Simulation summary

Within DD-r2SCAN, a W-for-Hf substitution adjacent to a missing Hf atom in baddeleyite-type hafnium(IV) oxide (net spin 0 μB at charge -2 and 1 μB at charge -3) is found to have a configuration-coordinate difference ΔQ between the q = -2 and q = -3 equilibrium geometries of 1.91 amu^½ Å and a maximum atomic displacement between charge states -2 and -3 of 0.16 angstrom. An Y-for-Zr substitution in monoclinic zirconium(IV) oxide [P21/c] (net spin 2 μB at charge +1 and 1 μB at charge 0, in a metastable form at charge +1) was studied in DD-r2SCAN (remark: the same atoms are lower as another defect), where its configuration-coordinate difference ΔQ between the q = +1 and q = 0 equilibrium geometries equals 2.57 amu^½ Å and its maximum atomic displacement between charge states +1 and 0 equals 0.16 angstrom. A Ti-for-Si substitution adjacent to a missing Si atom in 4H-carborundum (on the hexagonal site of Si and the quasi-cubic site of Si, net spin 3 μB at charge -1 and 2 μB at charge -2) was studied in HSE06 (remark: the same atoms are lower as another defect; the spin is unsure), where its configuration-coordinate difference ΔQ between the q = -1 and q = -2 equilibrium geometries equals 0.93 amu^½ Å and its maximum atomic displacement between charge states -1 and -2 equals 0.08 angstrom.